First-principles data

[PBE0@PBE] P-gold(I) bromide, -4.5% uniaxial strain along [100]: calculated band gap = 3.09 eV
[LAK] TiReS3Te (P3m1): calculated band gap = 0.00 eV
[r²SCAN] titanium orthosilicate (P63mc), +0.5% biaxial strain in the (0001) plane: calculated band gap = 4.56 eV
[PBE0@PBE] K4ZnAsP (R3m), +1.5% uniaxial strain along [11-20]: calculated band gap = 2.10 eV
[GGA-PBE] ScPb2SbO6 (Imm2), -2.4% biaxial strain in the (100) plane, other dimensions held: calculated band gap = 2.80 eV
[PBE0] HfSi4C5 (P3m1): calculated band gap = 2.42 eV
[GGA-PBEsol] HfSnSi2O8 (I-4m2): calculated band gap = 2.87 eV
[LAK] NiAs-type AuSn, +2% uniaxial strain along [11-20]: calculated band gap = 0.00 eV [measured: unstrained AuSn (B8_1, P63/mmc): band gap = 0 eV (a metal, no gap)]